- Pt3Se4 [R-3m], neutral C interstitial (C_{i}), 28-site supercell: GFN1-xTB (tight binding) DOS near EF (about ±0.4 eV) 0.415 states/eV per atom
- TiTaCo2Al4 [P4mm], Zn substituting for Al (Zn_{Al}) (next to 4 Co and 4 Ti), x_Zn = 25%: SCAN+rVV10 DOS near EF (about ±0.4 eV) 0.659 states/eV per atom
- hP6-WB2: r²SCAN DOS near EF (about ±0.4 eV) 0.123 states/eV per atom
- C15 TaCr2, Mo substituting for Cr (Mo_{Cr}), sublattice concentration 1/16: LDA DOS near EF (about ±0.4 eV) 1.089 states/eV per atom
- YRuAl11 [P-1], neutral vacancy on the Al sublattice (V_{Al}) (next to 8 Al and 2 Ru), 26-site supercell: r2SCAN+SOC DOS near EF (about ±0.4 eV) 0.370 states/eV per atom
- Cu2Al3 [P-3m1], Zn substituting for Al (Zn_{Al}) (6-fold site), sublattice concentration 1/18: r2SCAN+SOC DOS near EF (about ±0.4 eV) 0.231 states/eV per atom
- Mg2Pd3Sn3 [P63/mcm]: r²SCAN DOS near EF (about ±0.4 eV) 0.320 states/eV per atom
- Sc2RuAl3 [P6_3/mmc]: SG4 DOS near EF (about ±0.4 eV) 0.634 states/eV per atom